First-principles data

Sn7Ge2Si7 in P2, Ga incorporated on the Sn sublattice (GaSn) (site 4 of 5), 1 in 14 / r2SCAN+SOC (remark: doubtful: it includes the strain energy of another functional's geometry) / ΔE_sub: -0.03 eV
delafossite CoPtO2, Te incorporated on the Co sublattice (TeCo), 1 in 7 / OFR2 (remark: doubtful: it includes the strain energy of another functional's geometry) / ΔE_sub: 5.25 eV
skutterudite Ru4BaSb12, Pt incorporated on the Ru sublattice (PtRu), 1 in 8 / optPBE-vdW (remark: doubtful: it includes the strain energy of another functional's geometry) / ΔE_sub: -1.36 eV
Mn13Si3 in Pm-3m, Fe incorporated on the Mn sublattice (FeMn) (site 2 of 4), 1 in 26 / PET-OMat-S (machine-learned potential) / ΔE_sub: 0.18 eV
V4ZrHf in F-43m, Ti incorporated on the Hf sublattice (Ti_{Hf}), 1 in 4 / vdW-DF3-opt2 / ΔE_sub: 0.22 eV
Y5Ge2O12 in C2/m, S incorporated on the O sublattice (SO) (site 3 of 4), 1 in 24 / PBEsol / ΔE_sub: 1.57 eV
Co2LaSiP in I4mm, B incorporated on the P sublattice (BP), 1 in 5 / PET-OMat-S (machine-learned potential) / ΔE_sub: 1.80 eV
AuPt3Sb8 in R-3, Sn incorporated on the Sb sublattice (SnSb) (next to 1 Au, 2 Pt and 1 Sb), 1 in 16 / vdW-DF-cx (remark: doubtful: it includes the strain energy of another functional's geometry) / ΔE_sub: -0.15 eV
Zn2Sr in P63/mmc, Cd incorporated on the Zn sublattice (CdZn) (6-fold site), 1 in 24 / BEEF-vdW (remark: doubtful: it includes the strain energy of another functional's geometry) / ΔE_sub: -0.04 eV
Fr5AuBr4 in Fmmm, S substituting for Br (site 2 of 2), 1 in 12 / HSE06 (remark: doubtful: the run may have ended in a false, metastable or unconverged electronic or spin state) / ΔE_sub: 3.02 eV
Cd7S6Se in P1, In incorporated on the Cd sublattice (InCd) (site 4 of 7), 1 in 14 / r2SCAN / ΔE_sub: 0.96 eV
Cs4Au2AsBi in Amm2, Sn incorporated on the Bi sublattice (SnBi), 1 in 4 / SOGGA (remark: doubtful: it includes the strain energy of another functional's geometry) / ΔE_sub: 0.74 eV